Computed values

At the r²SCAN+rVV10 level, CuRuTb in Imma, No. 74 (remark: 4f moments left out) shows a net magnetization of 0.00 μ_B/atom.
At the r2SCAN meta-GGA level, Mg2HfSn(SO4)6 in R3 shows a net magnetization of 0.00 μ_B/atom.
According to r²SCAN+rVV10, AlB2-type MgB2 has a net magnetization of 0.00 μ_B/atom.
At the r2SCAN meta-GGA level, Au4Pd4Ta in I4/mmm, No. 139 shows a net magnetization of 0.00 μ_B/atom.
According to r2SCAN meta-GGA, Dy3Er2S6 in C2/m (remark: 4f moments left out) has a net magnetization of 0.00 μ_B/atom.
According to r2SCAN meta-GGA, Tb2Pb2O7 in Fd-3m, No. 227 (remark: 4f moments left out) has a net magnetization of 0.00 μ_B/atom.
At the r²SCAN0 level, PtSi29N40 in P1, No. 1 shows a net magnetization of 0.00 μ_B/atom.
At the r2SCAN meta-GGA level, InNi2Sc in Fm-3m, No. 225 shows a net magnetization of 0.00 μ_B/atom.
At the r2SCAN meta-GGA level, PtBaSi2 in Pmmn, No. 59 shows a net magnetization of 0.00 μ_B/atom.
At the r²SCANh level, TiAl35As18P18 in Pm (remark: the magnetic order is undecided) shows a net magnetization of 0.01 μ_B/atom.
According to r2SCAN meta-GGA, WBa16Ge16Si15 in R3, No. 146 has a net magnetization of 0.00 μ_B/atom.
At the r²SCAN+rVV10 level, Hg2ZnTeSe2 in Cmc21 shows a net magnetization of 0.00 μ_B/atom.
According to r2SCAN meta-GGA, TeSeO4 in Ima2, No. 46 has a net magnetization of 0.00 μ_B/atom.
According to r²SCAN+rVV10, GaAuSr in Pnma, No. 62 has a net magnetization of 0.00 μ_B/atom.
According to rev-vdW-DF2, BaSn2 in P-3m1 has a net magnetization of 0.00 μ_B/atom.
At the r²SCAN+rVV10 level, SnTi4Se8 in R-3m, No. 166 (remark: the magnetic order is undecided) shows a net magnetization of 0.15 μ_B/atom.